DFT results

Crystal, Functional, Relative energy (starting structure = 0) [eV]
"Si: silicon with 3 Si removed, in charge state −1, structure f5e96e", PBEsol, -0.16